According to r2SCAN+rVV10, a tungsten disulfide/hafnium nitride iodide heterobilayer has a binding energy of 16.8 meV/Å², a spacing of 3.60 Å and an interface dipole of 0.0836 eV.